{"compound": "CoBe₃O", "space_group": "No. 115", "system": "(001)-oriented surface, spin polarization neglected", "method": "DFT (r2SCAN)", "surface energy γ [J/m2]": 1.42}
{"compound": "ZrNb₃Mn₆Fe₂", "space_group": "No. 156", "system": "(011̄2)-oriented surface", "method": "DFT (r2SCAN)", "surface energy γ [J/m2]": 2.41}
{"compound": "FeWCl₆", "space_group": "No. 51", "system": "(001)-oriented surface", "method": "r²SCAN+U+rVV10", "remark": "perhaps lowered by a distortion", "surface energy γ [J/m2]": 0.13}
{"compound": "MnFe₂Pd", "space_group": "No. 71", "system": "(103)-oriented surface", "method": "DFT (r2SCAN)", "surface energy γ [J/m2]": 2.01}
{"compound": "Mn₂NbSn", "space_group": "No. 225", "system": "(100)-oriented surface", "method": "DFT (r2SCAN)", "surface energy γ [J/m2]": 1.49}
{"compound": "Mn4Rh3Pt", "space_group": "P4/mmm", "system": "(201) surface", "method": "DFT (r2SCAN)", "surface energy γ [J/m2]": 1.97}
{"compound": "NiPd₂Zn", "space_group": "No. 139", "system": "(100)-oriented surface", "method": "DFT (r2SCAN)", "surface energy γ [J/m2]": 1.57}
{"compound": "orthorhombic SiS₂", "system": "(110)-oriented surface", "method": "DFT (r2SCAN)", "surface energy γ [J/m2]": 0.03}
{"compound": "NbRe₂Rh₅", "space_group": "No. 59", "system": "(011)-oriented surface", "method": "DFT (r2SCAN)", "surface energy γ [J/m2]": 2.81}
{"compound": "Sr₂AlRuO₆", "space_group": "No. 225", "system": "(100)-oriented surface", "method": "DFT (r2SCAN)", "remark": "may be polar", "surface energy γ [J/m2]": 1.42}
{"compound": "chalcopyrite CdSnAs₂", "space_group": "No. 122", "system": "(312)-oriented surface", "method": "r²SCAN+rVV10", "surface energy γ [J/m2]": 0.79}
{"compound": "Fe₇Ge", "space_group": "No. 12", "system": "(021)-oriented surface", "method": "r²SCAN+rVV10", "surface energy γ [J/m2]": 2.69}